Computed values

Compound, Symmetry, Case, Method, Remark, Hf-177 isotropic HFCC [MHz], Dipolar ¹⁷⁷Hf hyperfine coupling constant T (A∥ = a_iso + 2T) [MHz]
HfO2, Pca21, "Si on Hf's site, charge -1, spin 1/2, about C1 symmetry, nucleus: Hf with 7 O at 2.10 to 2.25 Å, 3.28 Å from the atom with the most spin", HSE06 hybrid DFT, the electron may be partly the host's own; the isotropic part lacks core polarization, 10.8, 0.79